Simulation summary

| formula | space group | case | functional | remark | result |
|---|---|---|---|---|---|
| Rh$_{2}$Sn$_{3}$ | P6$_{3}$/mmc | - | DFT (r2SCAN) | - | volume per atom 20.4 A^3/atom |
| VAlF$_{5}$ | Immm | (001) surface plane, 7.6-Å-thick slab | DFT (r2SCAN) | - | ionisation energy 6.78 eV |
| RbTe | P$\bar{6}$2m | neutral native Rb interstitial (Rb$_{\mathrm{i}}$), supercell of 36 atoms | DFT (r2SCAN) | - | calculated width of the largest electronic gap close to E$_{F}$ 0.410 eV; calculated electronic gap between occupied and empty levels 0.000 eV |
| Fe$_{8}$MnSi$_{15}$ | I4mm | - | DFT (r2SCAN) | - | lattice constant a 7.584 Å; c 10.33 Å |
| LaAuGaAl2 | Imm2 | (100) surface, 6.5 Å film | DFT (PBEsol) | - | vacuum work function 3.94 eV |
| KNaGe$_{2}$As$_{2}$ | - | (11-20) film, thickness ≈ 8 Å, In substituted for the outermost Na | DFT (LDA) | - | calculated minimum direct energy gap 0.604 eV |
| MgScPt$_{4}$Si$_{2}$ | Amm2 | neutral Sc-on-Pt antisite defect (Sc$_{\mathrm{Pt}}$) (site 1 of 2), supercell of 24 atoms | TM | - | electronic density of states near the Fermi level (within about 0.4 eV) 0.390 states/eV per atom |
| InGa2N2As | Imm2 | neutral Ga vacancy (next to 2 N), 30-atom cell, from the pure elements | hybrid DFT (HSE06) | doubtful: it includes the strain energy of another functional's geometry | E$_{form}$ 0.54 eV |
| shortite Na$_{2}$Ca$_{2}$C$_{3}$O$_{9}$ | - | Cl dopant on an O site (Cl$_{\mathrm{O}}$) (site 3 of 4), dopant: Cl, 5.56% | hybrid DFT (HSE06) | - | lattice constant a 5.040 Å; lattice parameter b 11.04 Å; c 7.075 Å; mean separation between the doped site and its nearest neighbour (NN) 2.726 Å; relative change in mean atomic volume 0.748 % |
| Zr$_{5}$Cu$_{2}$Al | I4/mmm | (100) surface plane, 4.3-Å-thick slab | hybrid DFT (HSE06) | doubtful: it includes the strain energy of another functional's geometry | specific surface energy 1.53 J/m2 |
| Zr5Zn | P4/mmm | (110) surface, 4.5 Å film | DFT (r2SCAN) | - | electronic density of states near the Fermi level (within about 0.2 eV) 1.181 states/eV per atom |
| NbRhCo2 | P4/mmm | - | r²SCAN+SOC | - | electronic density of states near the Fermi level (within about 0.4 eV) 0.782 states/eV per atom |